According to GGA-PBEsol, interstitial C at the Σ5 (310)[001] symmetric tilt grain boundary in CsCl-type RuAl (one solute atom per 0.84 nm²) (remark: not checked against measurements) has a segregation energy at the most stable site, relative to an interstitial site in bulk RuAl (negative = favourable) of -0.85 eV.